DFT results

formula & space group & system & theory & remark & average outward displacement of the defect's nearest neighbors [Å] & greatest distance moved by any host atom [Å] \\
\hline
rhombohedral Na₂NbSbO₆ & R3 & neutral antisite Sb on the Nb sublattice, 40-site supercell & DFT (PBE) & - & 0.018 & 0.082 \\
orthorhombic W₃Ge₂Si₄ & Fmm2 & neutral W vacancy defect (next to 4 Ge and 6 Si), 27-site supercell & DFT (PBE) & - & -0.025 & 0.155 \\
orthorhombic W₂MoGeSi₅ & Fmm2 & neutral Si vacancy defect (next to 3 Ge, 3 Mo, 2 Si and 2 W), 27-site supercell & DFT-LDA & - & -0.014 & 0.197 \\
tetragonal Zr₄CN₃ & P4/mmm & neutral Zr vacancy defect (site 3 of 3), +2.4% biaxial strain in the (001) plane, 32-atom supercell & DFT (PBEsol) & - & 0.093 & 0.113 \\
tetragonal Co₂PtCu₂Al₅ & P4mm & neutral Co vacancy defect (site 2 of 2), 40-site supercell & DFT (PBEsol) & - & -0.062 & 0.080 \\
rhombohedral InGaAl₂O₆ & R3 & neutral O vacancy defect (4-fold site), 40-site supercell & DFT (PBE) & - & -0.053 & 0.533 \\
rhombohedral Mg₂SnGeO₆ & R3 & neutral Mg vacancy defect (site 1 of 2), 40-site supercell & DFT (PBE) & - & 0.121 & 0.218 \\
rhombohedral YSc₂In₂N₅ & R3m & neutral antisite Sc on the In sublattice (site 1 of 2), 30-site supercell & DFT (r2SCAN) & - & -0.037 & 0.058 \\
stannite-type Cu₂FeGeS₄ & - & neutral Cu vacancy defect, 32-site supercell & DFT (PBE) & not the ground state & -0.036 & 0.070 \\
TiSiO4 & P2 & neutral Ti vacancy (site 2 of 2), 36-atom cell & DFT (PBE) & - & -0.121 & 0.441 \\
D019 Mg₃Sn & - & neutral antisite Sn on the Mg sublattice, 24-site supercell & DFT (r2SCAN) & - & 0.029 & 0.164 \\
ZnGeP2 & P-4m2 & neutral Ge vacancy, 32-atom cell & DFT (PBEsol) & - & -0.257 & 0.279 \\
rhombohedral CdZnS₂ & R3m & neutral S vacancy defect (next to 4 Zn), 32-site supercell & DFT (PBEsol) & - & -0.063 & 0.657 \\
trigonal MoSTe & P3̄m1 & neutral Te vacancy defect (site 1 of 2), 36-site supercell & PBE+D3(BJ) & - & -0.083 & 0.097 \\
monoclinic BiSb₃SeTe₅ & Cm & neutral antisite Se on the Te sublattice (site 4 of 5), 30-site supercell & r²SCAN+D3(BJ) & - & -0.066 & 0.067 \\
InAlAsSb & R3m & neutral In vacancy, 28-atom cell & DFT (PBE) & - & -0.178 & 0.243 \\
Cd5HgS5Se & P31m & neutral Cd vacancy (next to 4 S), 36-atom cell & DFT (r2SCAN) & - & -0.060 & 0.113 \\
tetragonal Si₄Ge₃C & P4̄2m & neutral antisite Ge on the Si sublattice, -3% biaxial strain in the (001) plane, 32-atom supercell & DFT (PBEsol) & - & 0.057 & 0.069 \\
orthorhombic Sn₂GeSiO₈ & Cmm2 & neutral O vacancy defect (site 4 of 4), 24-site supercell & DFT (PBEsol) & - & -0.060 & 0.357 \\
rhombohedral GaAlPSb & R3m & neutral antisite Sb on the Ga sublattice, 28-site supercell & DFT (PBE) & - & 0.241 & 0.324 \\
cubic Na₃AgIn₂ & Fd3̄m & neutral antisite Na on the In sublattice, 24-site supercell & DFT (PBEsol) & - & 0.044 & 0.121 \\
YScGaN3 & P3m1 & neutral N vacancy (next to 3 Ga and 3 Y), under -3% of biaxial strain in the (0001) plane, 24-atom cell & DFT (PBE) & - & 0.037 & 0.060 \\
orthorhombic GaAl₂PAs₂ & Imm2 & neutral As vacancy defect, 30-site supercell & DFT (PBE) & - & -0.209 & 0.498 \\
rhombohedral Ge₇Si & R3 & neutral Si vacancy defect, 32-site supercell & DFT-LDA & - & -0.382 & 1.122 \\
rhombohedral NbTi₃C₄ & R3̄m & neutral C vacancy defect (next to 3 Nb and 3 Ti), 32-site supercell & DFT-LDA & - & 0.063 & 0.070 \\
LiMn2Se4 & I41/amd & neutral Li vacancy, 28-atom cell & DFT (PBE) & - & -0.047 & 0.052 \\
orthorhombic GeSiO₄ & Cmmm & neutral O vacancy defect (next to 1 Ge and 2 Si), 24-atom supercell at +1.6% (001) epitaxial strain, {001} in tetragonal indexing & DFT (PBE) & - & -0.178 & 0.739 \\
O3-NaTiO2 & R-3m & neutral Ti vacancy, 28-atom cell & DFT (PBE) & - & 0.192 & 0.216 \\
beta-H₂NiO₂ & - & neutral H vacancy defect, +0.75% biaxial strain in the (0001) plane, 45-atom supercell & rev-vdW-DF2 & - & 0.046 & 0.442 \\
ZrSiC2 & P63mc & neutral C vacancy (3-fold site), 32-atom cell & DFT (PBEsol) & - & 0.105 & 0.252 \\
monoclinic GaAl₂N₃ & Cm & neutral Al vacancy defect (site 4 of 4), 36-site supercell & DFT (PBEsol) & - & 0.203 & 0.221 \\
CdZn3O4 & P3m1 & neutral O vacancy (site 4 of 4), 32-atom cell & DFT (PBE) & - & -0.121 & 0.298 \\